Simulation summary

When monoclinic zirconium dioxide (-3% isotropic strain within the (001) plane) is calculated with DFT-PBEsol, the longest distance from Zr to its first shell of neighbours is 2.275 Å and the strain normal to the (001) plane is 3.215 %. When Ag$_2$GePbTe$_4$ (Ama2, orthorhombic) (-1.6% isotropic strain within the (001) plane) is calculated with HSE06@PBE, the calculated band gap is 0.93 eV.